Relaxed structures from a DFT study of As on Ge's site next to a vacancy of O in GeO2 (P42/mnm)

They can include metastable forms, forms that only their symmetry keeps from distorting, and reference structures, such as a clean host or a free molecule. Many lattices were held, and may come from another functional. Learned potentials proposed many of the starting structures, and made any amorphous part.

A supercell with the defect (1 As, 47 Ge and 95 O atoms, net moment 1 μB), relaxed in HSE06:
143
Lattice="0 8.8233 8.6103 8.8233 0 -8.6103 0 8.8233 -8.6103" pbc="T T T"
O 7.438 7.439 -14.358
O 5.262 7.971 -12.915
O 7.978 9.669 -12.919
Ge 6.631 11.015 -12.912
O 7.458 7.474 -11.476
Ge 4.411 8.819 -11.48
O 5.77 10.166 -11.478
O 7.48 11.877 -11.477
O 7.968 5.272 -10.05
O 5.267 12.379 -10.055
Ge 6.616 6.618 -10.045
O 5.247 7.958 -10.032
O 3.558 9.677 -10.047
O 7.969 9.677 -10.04
Ge 6.614 11.032 -10.048
O 7.97 14.088 -10.047
O 7.464 3.077 -8.619
Ge 8.821 4.417 -8.613
O 5.764 5.753 -8.611
O 3.004 7.501 -8.575
O 7.463 7.473 -8.608
Ge 4.415 8.843 -8.607
O 5.769 10.174 -8.61
O 7.473 11.878 -8.61
Ge 4.413 13.234 -8.611
Ge 8.804 13.232 -8.607
As 0.075 8.748 -8.541
O 7.906 0.917 -7.165
Ge 6.612 2.211 -7.168
O 5.278 3.546 -7.174
O 3.606 5.217 -7.177
O 7.966 5.27 -7.176
Ge 2.343 6.48 -7.175
Ge 6.62 6.614 -7.176
O 5.249 7.958 -7.176
O 3.574 9.7 -7.176
O 7.969 9.678 -7.174
Ge 6.616 11.03 -7.172
Ge 2.222 11.07 -7.176
O 5.274 12.373 -7.171
O 7.947 14.073 -7.176
Ge 6.577 15.425 -7.176
O 1.325 5.813 -5.778
O 3.01 7.499 -5.778
Ge 0.001 8.823 -5.75
O 5.74 1.366 -5.723
O 3.068 3.058 -5.74
O 7.457 3.083 -5.723
Ge 4.446 4.378 -5.716
Ge 8.818 4.416 -5.737
O 5.765 5.755 -5.74
O 7.463 7.475 -5.744
Ge 4.416 8.841 -5.745
O 1.385 10.209 -5.748
O 5.774 10.169 -5.734
O 3.078 11.902 -5.735
O 7.477 11.873 -5.734
Ge 4.417 13.23 -5.739
Ge 8.805 13.23 -5.745
O 5.745 14.569 -5.735
O 0.865 3.577 -4.318
O 5.269 3.554 -4.286
O 3.55 5.274 -4.326
O 7.972 5.276 -4.3
Ge 2.186 6.637 -4.301
Ge 6.618 6.621 -4.307
O 5.246 7.958 -4.318
O 3.563 9.68 -4.304
O 7.976 9.671 -4.303
Ge 2.208 11.04 -4.304
Ge 6.623 11.023 -4.294
O 0.852 12.384 -4.305
O 5.276 12.371 -4.294
O 3.562 14.084 -4.304
O 7.966 14.083 -4.304
Ge 2.211 15.435 -4.312
Ge 6.607 15.438 -4.304
O 0.863 7.96 -4.244
O 3.062 3.068 -2.877
Ge 0.005 4.415 -2.87
Ge 4.402 4.422 -2.868
O 1.356 5.758 -2.872
O 5.755 5.762 -2.877
O 3.065 7.467 -2.872
O 7.453 7.477 -2.873
Ge 0.001 8.822 -2.859
Ge 4.408 8.818 -2.87
O 5.793 10.149 -2.857
O 1.349 10.189 -2.866
O 3.061 11.889 -2.868
O 7.497 11.854 -2.858
Ge 0.004 13.235 -2.87
Ge 4.41 13.237 -2.874
O 1.372 14.561 -2.879
O 5.758 14.585 -2.868
O 3.086 16.275 -2.879
O 5.276 12.37 -1.453
Ge 2.204 15.443 -1.452
O 0.892 16.754 -1.549
Ge 2.217 2.23 -1.441
O 0.861 3.576 -1.439
O 3.553 5.27 -1.442
Ge 2.206 6.618 -1.434
Ge 6.594 6.606 -1.441
O 0.854 7.97 -1.423
O 5.248 7.962 -1.439
O 8.022 9.625 -1.37
O 3.551 9.679 -1.44
Ge 2.205 11.03 -1.435
Ge 6.642 11.005 -1.42
O 0.865 12.399 -1.421
O 3.557 14.089 -1.414
O 1.394 1.424 -0.007
O 3.087 3.089 -0.004
O 5.735 5.736 -0.004
O 1.351 5.767 -0.001
O 7.399 7.429 -0.007
O 3.057 7.473 -0.001
Ge 0 8.823 0.003
Ge 4.407 8.825 -0.003
O 1.35 10.184 0.002
O 5.747 10.183 -0.009
O 3.07 11.882 0
Ge 4.452 13.195 -0.022
O 1.323 14.642 0.035
O 0.854 3.576 1.437
O 3.557 5.266 1.438
Ge 2.211 6.612 1.434
O 0.854 7.97 1.433
O 5.248 7.969 1.437
O 3.553 9.68 1.435
Ge 2.21 11.027 1.434
O 0.866 12.398 1.434
O 1.353 5.763 2.869
O 3.06 7.471 2.869
Ge 0.003 8.82 2.865
Ge 4.407 8.828 2.874
O 1.349 10.184 2.866
O 0.859 7.964 4.285
O 3.547 9.674 4.311
Ge 2.202 11.028 4.303
Ge 0.015 8.809 5.728
O 1.347 10.194 5.737
